First-principles data

aqueous cleavage of the Si-O bond of Si(OH)2-O in the ring Si(OH)2O(SiH2O)4 (a cluster model of SiO2) by HF with HCl, 3 extra explicit H2O, [preassociated etchant] = 1 M, associative alternative to the lowest-energy path found; ωB97M-V/SMD//B3LYP-D4 (remark: this method missed its lab check); Gibbs energy barrier at 25 °C (largest rise from the reactants or any minimum reached first) 58.3 kJ/mol
the aqueous cleavage of the Ge-Ge bond of Ge(GeH3)2(OH)-GeH3 (a cluster model of germanium) by OH⁻ with N(CH3)4⁺, 3 further explicit waters, etchant at 1 mol/L, its parts already together, direct path with no adduct; LC-ωPBE-D3(BJ)/SMD//B3LYP-D4 (remark: this method missed its lab check; ωB97M-V's barriers for Ge and SiGe are far above those from measured etch rates); Gibbs energy barrier at 25 °C (largest rise from the reactants or any minimum reached first) 82.1 kJ/mol; log10 of the Eyring rate per bond in s⁻¹ (25 °C, 1 mol/L of preassociated etchant) -1.6
H3PO4-assisted aqueous reaction Si(NH2)(OH)2-OSiH3 + H2O (Si–O cleavage, Si oxynitride cluster model), 3 additional explicit H₂O, etchant at 1 mol L⁻¹, associative reaction path; r²SCAN-D4/SMD//B3LYP-D4 (remark: this method missed its lab check; probably overstates the barrier, as another protonated group would leave first; rough, as its top isn't a saddle); Gibbs energy barrier at 25 °C (largest rise from the reactants or any minimum reached first, even off the path) 50.7 kJ/mol; log10 of the Eyring rate per bond in s⁻¹ (25 °C, 1 mol/L of etchant) 3.9
aqueous cleavage of the Si-Si bond of SiH(OH)-SiH2 in the ring SiH(OH)(SiH2)5 (a cluster model of amorphous silicon) by water, alternative associative route rather than the lowest found, in neat water with 3 additional explicit waters; PBE0-D3(BJ)/SMD//B3LYP-D4 (remark: this method missed its lab check; the vibrations don't confirm a saddle); Gibbs energy barrier at 25 °C (largest rise from the reactants or any minimum reached first) 89.7 kJ/mol